DFT results

crystal  space group  case  theory  remark  result
Sr2HgAsSb  Cmc21  (110) surface, 8.8 Å film  BLYP+D3  doubtful: it includes the strain energy of another functional's geometry  surface energy γ 0.97 J/m2
CsLi₂H₃O₃  P2₁/m, No. 11  point defect P(O) (site 2 of 3), 16.7% P  AM05  -  total magnetic moment per cell 1 Bohr magnetons; maximum local spin moment 0.084 Bohr magnetons
TaNbCrFe(110) surface  P4mm, No. 99  4.3 Å film  r2SCAN meta-GGA  -  surface energy γ 2.49 J/m2
La₂Se₃(0001) surface  R-3c, No. 167  13.0 Å film  HSE06 hybrid DFT  -  average nearest-neighbor distance 2.935 Å; vertical distance between the film's topmost and bottommost nuclei 10.16 Å; smallest interatomic separation 2.867 Å